crystal  symmetry  case  method  remark  result
W2SSe3  -  sheet  rSCAN  doubtful  ionization energy 5.6 eV
BiO6Pb2V  P4/mmm, No. 123  at 3 GPa  DFT (PBEsol)  not the ground state  lattice constant a 4.124 Å; lattice constant c 8.057 Å; density 9.336 g/cm³; mean distance to the nearest neighbour 2.105 Å; shortest distance from V to its first shell of neighbours 1.789 Å; longest distance from V to its first shell of neighbours 1.789 Å
S4SnSr2  Ama2, No. 40  +1% uniaxial strain along [100]  GLLB-SC  -  calculated smallest direct gap 4.596 eV
scacchite (Cl2Mn)  R-3m, No. 166  -  vdW-DF-C09  not the ground state  lowest optical phonon at the zone centre (negative if imaginary) 148.6 cm⁻¹